Crystal & Symmetry & System & Theory & Remark & Result \\
\hline
Co$_{3}$NiSi$_{8}$ & #166 & -3% biaxial strain in (0001), no Poisson relaxation & MACE-MPA-0 (machine-learned potential) & - & total energy per atom referenced to zero strain 35.82 meV atom⁻¹; mean in-plane stress σ$_{∥}$ (positive = tensile) -15.40 GPa \\
CdSiN2 & P-6m2 & - & PBE+D3(BJ) & - & theoretical density 4.840 g/cc; average nearest-neighbor distance 1.956 angstrom; unit-cell edge length a 3.388 angstrom; c 5.814 angstrom; average distance from the Cd site to its 3 nearest neighbors 1.956 angstrom \\
Cu$_{3}$NbSe$_{2}$S$_{2}$ & #35 & - & PBEsol & doubtful & average electron effective mass 1.10 m₀ \\
LaCu3S3 & R-3 & - & LDA & doubtful & orientationally averaged effective hole mass (harmonic average) 0.429 m₀ \\
VRuSi & #157 & - & PBEsol & - & theoretical density 7.492 g/cc; average nearest-neighbor distance 2.443 angstrom; unit-cell edge length a 6.241 angstrom; c 3.550 angstrom; average distance from the V site to its 15 nearest neighbors 2.861 angstrom \\
TiNbCN & P4/mmm & - & PET-OMat-S (machine-learned potential) & without LO-TO splitting & highest-frequency Γ mode without LO–TO splitting 611 1/cm \\
Al$_{2}$ScN$_{3}$ & #156 & uniaxially strained by +4.5% along [1-100], zero transverse strain & HSE03 & - & theoretical direct band gap 4.142 eV \\
Sn$_{3}$CdO$_{4}$ & #12 & +3.6% (001) biaxial strain & rev-vdW-DF2 & - & theoretical direct band gap 1.164 eV \\